Computed values

gallium substituting for silicon near the interface of amorphous SiO2 on amorphous InGaZnO4, 5.7 Å from interface 2 in a-SiO2, coordinated by 4 O | r2SCAN meta-GGA (remark: one site in one model; shallow levels aren't counted) | most stable defect charge state with the Fermi energy at the amorphous InGaZnO4 valence-band edge 1 e | q(E_F = E_CBM), a-InGaZnO4 -1 e
Sn_Ga with added F near the a-HfO2/a-InGaZnO4 interface, 1.1 Å into the a-InGaZnO4 from interface 1 | HSE06 hybrid DFT (remark: one site in one model; shallow levels aren't counted; the passivant doesn't stay bonded at the defect; includes a wider rearrangement of the stack) | most stable defect charge state with the Fermi energy at the amorphous InGaZnO4 valence-band edge 2 e | q(E_F = E_CBM), a-InGaZnO4 0.00 e